Simulation summary

crystal; space group; functional; remark; energy of mixing from BiSeI and BiSeBr in the Pnma structure [meV/atom]
Bi4Se4IBr3; Pm; PET-OMAD-S (machine-learned potential); doubtful: the cell and its end members may not have kept one structure; 2.529